DFT-HSE06 run on MgNiSi2O6 (C2/c) finished: calculated lowest direct bandgap = 5.95 eV
r2SCAN+U run on CuMg31O32 (P4/mmm, #123) finished: ⟨V_Bader⟩(Cu) = 8.7 Å^3, ⟨V_Bader⟩(Mg) = 4.4 Å^3, ⟨V_Bader⟩(O) = 14.0 Å^3
r2SCAN shifted to the HSE06 gap run on F6KNaTi (P312, #149) finished: ordinary refractive index at 589 nm = 1.44, n (E ∥ c, λ = 589 nm) = 1.43
DFT-r2SCAN run on SrCaSn2O6 (Pmn21) finished: rate of change of the band gap with pressure = 61.9 meV/GPa, calculated hydrostatic deformation potential of the gap (dE_g/dlnV) = -10.1 eV, calculated logarithmic volume derivative of the minimum direct bandgap = -10.4 eV, K = 163 GPa
DFT-r2SCAN run on CoNi2AgN (P4/mmm) finished: 3d orbital population per Co atom (occupied states) = 7.6, occupied Co 3d band center relative to the Fermi level = -2.68 eV, 3d orbital population per Ni atom (occupied states) = 8.8, occupied Ni 3d band center relative to the Fermi level = -1.73 eV, 4d orbital population per Ag atom (occupied states) = 9.8, occupied Ag 4d band center relative to the Fermi level = -4.97 eV
DFT-r2SCAN run on VPt12Sn3 (P4/mmm) finished: V magnetic moment = 1.47 μB
DFT-r2SCAN run on CsF5K2Pd (P4/mbm, #127) finished: formation energy = -2.52 eV per atom
GW (G0W0@r2SCAN) run on monoclinic MoO4Rb2 finished: calculated bandgap energy = 7.36 eV